Calculations on AgAu (#129) ((2,2) superlattice) with PBEsol yield a density of 15.08 g/cm³, a mean distance to the nearest neighbour of 2.856 Å, a lattice constant a of 2.856 Å, a lattice constant c of 8.231 Å, a mean distance from Au to its 12 nearest neighbours of 2.881 Å and a mean distance from Ag to its 12 nearest neighbours of 2.868 Å.
Calculations on NiVPt (#129) ((1,1) superlattice) with PBEsol yield a net moment of 0.24 μB/atom.
Calculations on Ca4AsPO (#107) ((1,1) superlattice) with MACE-MPA-0 (machine-learned potential) yield a bulk modulus of 57 GPa.
Calculations on LaScAl2O6 (#123) ((2,2) superlattice) with r²SCAN yield an energy of formation of -3.44 eV/atom.
With LDA, we obtain for CsCl-type CsI a hole mass (harmonic mean over directions) of 0.855 m_e.
Calculations on Co2Pd2BiSbAs2 (#25) ((1,1) superlattice) with PET-OMat-S (machine-learned potential) yield an energy of formation of -0.15 eV/atom.
Calculations on CoCu (#123) ((1,1) superlattice) with EAM (force field) yield a bulk modulus of 147 GPa.
With PET-OMAD-S (machine-learned potential), we obtain for a nanosheet of SnSb2Te4 (remark: doubtful: it includes the strain energy of another functional's geometry) an energy of formation of -0.12 eV/atom.